Computed values

At the DFT (PBEsol) level, rhombohedral ordered Mg<sub>0.5</sub>Zn<sub>0.5</sub>Se (space group R3m, No. 160) (-3% equibiaxial strain in (0001)) shows an atomic volume of 23.3 Å3/atom. At the DFT (r2SCAN) level, rhombohedral ordered HgS<sub>0.25</sub>Se<sub>0.75</sub> (space group R-3m, No. 166) shows an atomic volume of 23.0 Å3/atom. At the r²SCAN+rVV10 level, YNi3Cu2 (space group P6/mmm) shows an atomic volume of 13.5 Å3/atom. According to hybrid DFT (HSE06), monoclinic La<sub>2</sub>ScIn<sub>3</sub>Te<sub>6</sub> (space group Cm, No. 8) has an atomic volume of 35.9 Å3/atom. According to mBEEF, B7N6P (space group R3m) has an atomic volume of 6.5 Å3/atom. At the hybrid DFT (HSE06) level, monoclinic K<sub>2</sub>Ag<sub>2</sub>ThS<sub>4</sub> (space group C2/m, No. 12) (+0.8% axial strain in the [100] direction) shows an atomic volume of 25.6 Å3/atom. According to CHGNet 0.3.0+D3(BJ) (machine-learned potential), triclinic ordered SnS<sub>1.5</sub>Se<sub>0.5</sub> (space group P-1, No. 2) (+1.6% equibiaxial strain in (100)) has an atomic volume of 23.3 Å3/atom. At the DFT (PBEsol) level, orthorhombic In<sub>5</sub>As<sub>3</sub>S<sub>3</sub> (space group Pmm2, No. 25) shows an atomic volume of 28.2 Å3/atom.